First-principles data

r2SCAN meta-GGA gives Zn2MgY (space group Fm-3m) a resistivity ρ at 300 K of 11.4 uOhm cm.
r2SCAN meta-GGA gives Mg3ScB8 (space group P6/mmm) a resistivity ρ at 300 K of 11.8 uOhm cm.